First-principles data

(001) Sc2Sr2Ge2O surface (space group I4/mmm, #139) / r2SCAN / surface energy 0.4 J/m^2
NbTi2Si (space group Cmcm, #63) / PBEsol / heat of formation -0.5 eV per atom
(211) cuprite Cu2O surface / r2SCAN (remark: may be polar) / surface energy 1.1 J/m^2
In2Sc6O (space group Fm-3m, #225) / r2SCAN+rVV10 / magnetization M 0.4 Bohr magnetons per atom
Ni3Fe2 (space group P4/mmm, #123) / r2SCAN / magnetization M 1.6 Bohr magnetons per atom; vs measured: Fe0.4Ni0.6 (alloy, Fm-3m): saturation moment per atom = 1.45 μB
GdScO3 (space group Pnma) / r2SCAN+rVV10 / D_calc 6.70 g/cc / energy relative to competing phases -20 meV/atom / E_coh 7.28 eV per atom; vs measured: density = 6.638 g/cm³ (perovskite, from unit-cell volume)
OsReTi2 (space group Fm-3m, #225) / r2SCAN+rVV10 / shear modulus μ 117 GPa / Young's modulus 305 GPa
Ba3Sb4 (space group Fdd2), (100) surface / r2SCAN+rVV10 / surface energy 0.5 J/m^2